r2SCAN+rVV10 run on glassy ZrF4, ligand transfer F* + TiCl4 → Cl* + TiFCl3, which hands Cl to a top Zr atom (originally bonded to 6 F), surface area of 1.39 nm² per cell (remark: one site of one small amorphous model) finished: Bader charge on the reacting F atom in the transition state = -0.71 e, Bader charge on the reacting Zr atom in the transition state = 2.83 e, Bader charge on the reacting Ti atom in the transition state = 2.11 e, Bader charge on the reacting Cl atom in the transition state = -0.61 e
r2SCAN+rVV10 run on LaF3(0001), ligand transfer F* + SOCl2 → Cl* + SOFCl, which hands Cl to a top La atom (originally bonded to 9 F), 1.33 nm² cell finished: Bader charge on the reacting F atom in the transition state = -0.65 e, Bader charge on the reacting S atom in the transition state = 1.96 e, Bader charge on the reacting Cl atom in the transition state = -0.66 e
r2SCAN+rVV10 run on (110) surface of ZnF2, ligand transfer F* + HCOOH → HCOO* + HF, which hands HCOO to a top Zn atom (originally bonded to 5 F), surface area of 1.65 nm² per cell finished: Bader charge on the reacting F atom in the transition state = -0.76 e, Bader charge on the reacting H atom in the transition state = 0.69 e
r2SCAN+rVV10 run on α-cristobalite SiO2(101) with 4.9 F atoms per nm², ligand transfer F* + SiF2Cl2 → Cl* + SiF3Cl, which hands Cl to a top Si atom (originally bonded to 3 O and 1 F), surface area of 1.63 nm² per cell finished: Bader charge on the reacting F atom in the transition state = -0.90 e, Bader charge on the reacting Cl atom in the transition state = -0.72 e